crystal & symmetry & case & theory & remark & lowest zone-centre optic mode frequency (negative when imaginary) [1/cm] \\
\hline
Pb₂MnFeO₆ & P4/mmm & - & PET-OMat-S (machine-learned potential) & - & -74.61 \\
NiCu₂Al₃ & Fmm2 & - & PET-OMat-S (machine-learned potential) & - & 58.46 \\
Ba2ZrNbO6 & P4/mmm & - & SevenNet-l3i5 (machine-learned potential) & - & 72.95 \\
MoSSe & P6̄m2 & uniaxially strained by -2.4% along [11̄00] & PBE+D3(BJ) & - & 32.98 \\
Co3NiSiGe & P3m1 & - & SevenNet-0 (machine-learned potential) & - & 99.12 \\
CrBr2 & C2/m & at 1.5 GPa & rVV10 & not the ground state & 74.73 \\
CdZnSSe & Pmm2 & +2% isotropic strain within the (010) plane & DFT (PBE) & - & 59.01 \\
NiCu₂Al & F4̄3m & external pressure of 6 GPa & DFT (PBEsol) & - & 188.3 \\